F-covered Si(100)-p(2×1) with all dimers doubly occupied (one F per dimer Si), Cl atom (in AlCl2; bonded to Al; Cl-Al 2.13 Å) of reacted AlCl3 (split into AlCl2F (with F from the slab, on F) and Cl (on Si)), θ = 0.85 nm⁻²
functional: PBEsol ΔSCF on r2SCAN+rVV10 geometries
remark: its lab check passed, but had no case like this; other products may be lower
core-level Cl 2p3/2 binding energy (from the vacuum level of the adsorbate-free surface, calibrated to one measured line): 204.85 eV

an adlayer of atomic P on Ru(0001), 1.02 nm² cell
functional: rev-vdW-DF2
remark: at best metastable in rev-vdW-DF2; a forced packing, past saturation
mean formation energy per adsorbate (16.7 per nm², against PH3(g) and H2(g)): -1.08 eV
mean formation energy per adsorbate (17.7 per nm², against PH3(g) and H2(g)): -0.94 eV

vapor-phase elimination of atomic Cl from WHCl4 to give WHCl3
functional: r2SCAN-D4//ωB97X-D3(BJ)
remark: not checked against measurements
bond dissociation energy at 0 K: 3.08 eV

AlFBr⁺ + F + 2e⁻ channel in electron ionization of gaseous AlF2Br
functional: ωB97M-V//ωB97X-D3(BJ)
remark: not checked against measurements
thermochemical threshold energy at 0 K: 14.54 eV

NH3 on unpassivated In0.5Ga0.5As(110), 0.69 intact molecules per nm²
functional: rev-vdW-DF2//r2SCAN+rVV10
remark: the same calculation in r2SCAN+rVV10 missed its lab check; the alloy is an ordered stand-in
adsorption energy (negative if bound): -1.09 eV

amorphous Ga-Zn oxide (Ga:Zn = 1:5), O atom (bonded to 2 Ga and 1 Zn; 3.72 Å from the defect) at an O vacancy (charge +2; the missing O was bonded to 4 Zn; nearest metals Zn at 2.3 Å, Zn at 2.7 Å, Zn at 2.8 Å, Zn at 3.4 Å and Zn at 3.7 Å)
functional: HSE06 on r2SCAN geometries
remark: such values missed their lab check; a learned potential made the glass
quadrupole coupling C_Q of ¹⁷O: 5.40 MHz

hydroxylated α-cristobalite SiO2(101) (single silanols, 4.9 OH/nm²), Hf atom (in Cl3H2HfO3Si; bonded to 3 O, and to 2 O of the surface) of the adsorbed product of the step Hf-O-H* + SiCl4 → Hf-O-SiCl3* + HCl (earlier: HfCl4 binds at O-H and loses Cl as HCl, then H2O replaces the grafted group's Cl with OH, releasing HCl (three times)), θ = 0.61 nm⁻²
functional: r2SCAN+rVV10
remark: the product may have lower forms
shortest bond length Hf-O: 1.97 Å
longest bond length Hf-O: 2.01 Å
shortest bond length Hf-O (to the surface): 1.93 Å
longest bond length Hf-O (to the surface): 2.35 Å
height above the adsorbate-free surface's top heavy atom: 1.1 Å

neutral Ta–O bond hydrolysis in TaO(OH)2–OTaO(OH)2 (Ta2O5 cluster model) in water, hydrolytic cleavage in neat water with 3 additional explicit waters
functional: ωB97M-V/SMD//B3LYP-D4
remark: this method missed its lab check; includes the metal's uptake of water; the metal may hold too few waters; forms with a further bridge, which can be much lower, were left out
electronic energy of the reactant complex relative to the separated reactants: -137.7 kJ/mol
electronic energy of the transition state relative to the separated reactants (Ta-O breaks): -72.8 kJ/mol
electronic energy of the product complex relative to the separated reactants: -105.6 kJ/mol